First-principles data

| Crystal | Space group | Functional | Resistivity times mean free path along worst axis [×10⁻¹⁶ Ω m²] |
|---|---|---|---|
| calcium silver germanide (Ca3Ag7Ge4) | Imm2 | r²SCAN | 47.2 |
| Sc-Ag-Al compound Sc3Ag2Al | P4/mmm | r²SCAN | 25.5 |